First-principles data

* zinc-blende GaAs (F-43m), Si on Ga's site next to Zn on Ga's site, charge 0, Cs symmetry, local vibrational mode: the 2nd highest of 3: r2SCAN meta-GGA harmonic vibrational frequency shift on substituting ³⁰Si for the defect's ²⁸Si -10.1 cm-1
* CuAu-I ordered InGaAs2 (P-4m2), Si on Ga's site next to Zn on Ga's site, In and Ga in alternate (001) planes (the real alloy is mostly random), charge 0, Cs symmetry, local vibrational mode: the 2nd highest of 3, mainly a stretch of As-Si: r2SCAN meta-GGA harmonic vibrational frequency shift on substituting ³⁰Si for the defect's ²⁸Si -9.7 cm-1
* bixbyite In2O3, (Si_In–Si_In) defect complex, charge +2, C1 symmetry, local vibrational mode: the 2nd highest of 8 found about its light atoms, mainly a stretch of O-Si: r2SCAN meta-GGA (remark: its lab check passed, but had no case like this; further local modes may be missing) Δω_harm (²⁸Si → ³⁰Si, both defect Si atoms) -8.6 cm-1, Δω_harm (¹⁶O → ¹⁸O at an O site 1.67 Å from the defect Si) -15.1 cm-1
* zircon-type HfSiO4, (P_Si–B_Si) defect complex, charge 0, Cs symmetry, local vibrational mode: the 4th highest of 6, in a phonon gap: r2SCAN meta-GGA (remark: its lab check passed, but had no case like this) change in harmonic wavenumber when the defect's boron-11 atom is replaced by boron-10 26.3 cm-1
* zinc-blende AlAs (F-43m), vacancy of As next to interstitial H, charge 0, C2v symmetry, local vibrational mode: the 3rd highest of 7, a bend or wag of H across its bonds to Al and Al: r2SCAN meta-GGA (remark: the cell may be too small; may depend on the cell's size and k-points) deuterium isotopic shift Δν in the harmonic approximation (D substituted for the defect H) -190.5 cm-1, harmonic isotopic frequency ratio ω_H/ωD (D substituted for the H atom of the defect) 1.386
* 2H-MoS2, (O_S–Cl_S) defect complex, 2H polytype, at the measured lattice, charge +1, C3v symmetry, local vibrational mode: the highest of 3: r2SCAN meta-GGA ν_harm(¹⁸O) − ν_harm(¹⁶O) for isotopic substitution of the defect O -23.0 cm-1
* A-La2O3, (Si_La–Si_La) defect complex, charge 0, C1 but nearly Cs symmetry, local vibrational mode: the 2nd highest of 6, mainly a stretch of O-Si: r2SCAN meta-GGA (remark: its lab check passed, but had no case like this) Δω_harm (²⁸Si → ³⁰Si, both defect Si atoms) -6.9 cm-1, Δω_harm (¹⁶O → ¹⁸O at an O site 1.65 Å from the defect Si) -27.1 cm-1
* α-SnO (P4/nmm, No. 129), (H_i–N_O) defect complex, charge 0, C1 but nearly Cs symmetry, local vibrational mode: the 2nd highest of 4, a bend or wag of H across its bond to N: r2SCAN meta-GGA deuterium isotopic shift Δν in the harmonic approximation (D substituted for the defect H) -283.6 cm-1, harmonic isotopic frequency ratio ω_H/ωD (D substituted for the H atom of the defect) 1.387, harmonic ¹⁴N → ¹⁵N isotope shift for the defect N atom -0.9 cm-1
* ordered Hf0.5Zr0.5O2 (Pc, No. 7), (H_i–W_Hf) defect complex, polar orthorhombic phase, Hf and Zr in alternate (001) planes, charge 0, C1 symmetry, local vibrational mode: the 2nd highest of 3: r2SCAN meta-GGA deuterium isotopic shift Δν in the harmonic approximation (D substituted for the defect H) -345.4 cm-1, harmonic isotopic frequency ratio ω_H/ωD (D substituted for the H atom of the defect) 1.370
* monoclinic ZrO2, (Si_Zr–Ga_Zr) defect complex, charge -1, C1 symmetry, local vibrational mode: the 3rd highest of 3: r2SCAN meta-GGA (remark: its lab check passed, but had no case like this; may lie within the host's longitudinal optical band) harmonic vibrational frequency shift on substituting ³⁰Si for the defect's ²⁸Si -8.3 cm-1
* o-HfO2 (Pca2_1, No. 29), (Si_Hf–C_O) defect complex, charge -2, at a 4-fold site of O, C1 symmetry, local vibrational mode: the 2nd highest of 2: r2SCAN meta-GGA (remark: its lab check passed, but had no case like this; may lie within the host's longitudinal optical band) harmonic vibrational frequency shift on substituting ³⁰Si for the defect's ²⁸Si -3.8 cm-1, harmonic isotopic shift Δν relative to ¹²C on ¹³C labeling of the defect's C atom -2.6 cm-1
* 2H-WS2, (Ta_W–N_S) defect complex, 2H polytype, at the measured lattice, charge 0, Cs symmetry, local vibrational mode: the highest of 4: r2SCAN meta-GGA harmonic ¹⁴N → ¹⁵N isotope shift for the defect N atom -19.9 cm-1
* 4H-SiC (P6_3mc, No. 186), Mg_Si, 4H polytype, charge 0, C3v symmetry, local vibrational mode: the 2nd highest of 3, mostly of atoms other than the defect's Mg, 2-fold degenerate, in a phonon gap: r2SCAN meta-GGA (remark: its lab check passed, but had no case like this) ²⁴Mg → ²⁶Mg isotope shift of the harmonic frequency (defect Mg atom substituted) -1.0 cm-1
* α-quartz SiO2, (Cu_i–C_Si) defect complex, charge 0, C1 symmetry, local vibrational mode: the highest of 3, mainly a stretch of O-C: r2SCAN meta-GGA (remark: its lab check passed, but had no case like this) harmonic isotopic shift Δν relative to ¹²C on ¹³C labeling of the defect's C atom -25.9 cm-1, Δω_harm (¹⁶O → ¹⁸O at an O site 1.28 Å from the defect C) -34.5 cm-1
* diamond-cubic Ge, (P_Ge–B_Ge) defect complex, at the measured lattice, charge 0, C3v symmetry, local vibrational mode: the 2nd highest of 4, mainly a stretch of P-B: r2SCAN meta-GGA change in harmonic wavenumber when the defect's boron-11 atom is replaced by boron-10 21.3 cm-1
* zinc-blende InP, (O_P–N_P) defect complex, charge -1, C1 but nearly Cs symmetry, local vibrational mode: the highest of 5, mainly a stretch of In-N: r2SCAN meta-GGA harmonic ¹⁴N → ¹⁵N isotope shift for the defect N atom -15.4 cm-1